Computed values

| Crystal | Symmetry | Case | Theory | Remark | Result | observed |
|---|---|---|---|---|---|---|
| monoclinic Pt2Sn2S7Se | Cm | uniaxially strained by +3% along [100], zero transverse strain | r²SCAN+rVV10 | - | hole effective mass (harmonic mean over directions) 1.168 m_0 | - |
| In3P2As | Imm2 | - | r²SCAN+D3(BJ) | - | hole effective mass (harmonic mean over directions) 0.135 m_0 | - |
| calcite CaCO3 | - | +2.25% shear, axes [1-100] and [0001] | PBE | doubtful | hole effective mass (harmonic mean over directions) 2.639 m_0 | - |
| monoclinic Mo3WS4Se4 | Pm | under biaxial strain of +2% in the (001) plane | SCAN | - | hole effective mass (harmonic mean over directions) 0.783 m_0 | - |
| tetragonal TaHf2ScO8 | I-4 | - | r²SCAN | - | hole effective mass (harmonic mean over directions) 1.754 m_0 | - |
| tetragonal SnZrSrBaO6 | P42/m | - | r²SCAN | doubtful | hole effective mass (harmonic mean over directions) 2.050 m_0 | - |
| monoclinic MgGeN2 | P21/c | under biaxial strain of -2% in the (010) plane | revTPSS | - | hole effective mass (harmonic mean over directions) 0.813 m_0; total energy per atom referenced to zero strain 8.069 meV per atom; average in-plane stress (tensile positive) -3.209 GPa | - |
| monoclinic Al3Ga3P2N4 | Cm | - | PBEsol | - | hole effective mass (harmonic mean over directions) 0.779 m_0 | - |
| monoclinic VAg3O4 | - | under biaxial strain of +1.5% in the (001) plane | r²SCAN | - | hole effective mass (harmonic mean over directions) 1.250 m_0; total energy per atom referenced to zero strain 0.930 meV per atom; average in-plane stress (tensile positive) 0.837 GPa | - |
| 21R-SiC | R3m | +3% uniaxial strain along [1-100] | PBE | - | hole effective mass (harmonic mean over directions) 0.575 m_0 | unstrained SiC (6H, P63mc): hole mass 1 m_e (single overall value) |
| trigonal GeSiN2 | P3m1 | - | r²SCAN | - | hole effective mass (harmonic mean over directions) 0.529 m_0 | - |
| Sn3Ge3N8 | R-3m | - | PBE | doubtful: the gap is so narrow that the bands may be inverted | hole effective mass (harmonic mean over directions) 0.712 m_0 | - |
| Zn8S2Se3Te3 | Pm | - | PBEsol | - | hole effective mass (harmonic mean over directions) 0.199 m_0 | - |
| rhombohedral AlScN2 | R-3m | - | rSCAN | - | hole effective mass (harmonic mean over directions) 0.485 m_0 | - |
| ZnCd2WN4 | Pc | -0.75% biaxial strain in the (001) plane | GLLB-SC | - | hole effective mass (harmonic mean over directions) 1.517 m_0 | - |
| γ-GaSe | R3m | - | r²SCAN+D3(BJ) | - | hole effective mass (harmonic mean over directions) 0.314 m_0 | GaSe (phase not stated): hole mass 0.5 m_e (density-of-states, approximate value, p-type, Hall constant) |